First-principles data

r2SCAN gives a dilute P solute in PtSi2 (space group Fm-3m) a ΔH_sol(P) of 0.70 eV, a solution energy of P at the solubility limit of 1.39 eV, a volume change per P solute atom of 1.7 Å³ and a change in heat of solution ΔH_sol on going from the elemental reference to saturation of 0.68 eV.
r2SCAN gives an isolated P solute atom in Ge2Rh (space group Cmce) a ΔH_sol(P) of -0.23 eV, a solution energy of P at the solubility limit of 0.52 eV, a volume change per P solute atom of -3.2 Å³ and a change in heat of solution ΔH_sol on going from the elemental reference to saturation of 0.75 eV.